compound  space group  case  functional  result
K2NiF4-type ZrBa2O4  -  +1% uniaxial strain along [100]  DFT-HSE06  calculated direct band gap 4.724 eV
Au3Na2KSbP  R3m, rhombohedral  -  DFT-HSE06  calculated bandgap energy 0.75 eV
BiAl2SbO8  Immm, orthorhombic  -  HSE12  calculated bandgap energy 3.02 eV
Hf2YN3  P-3m1, trigonal  -1% uniaxial strain along [0001]  mBEEF  atomic volume 12.1 Å³/atom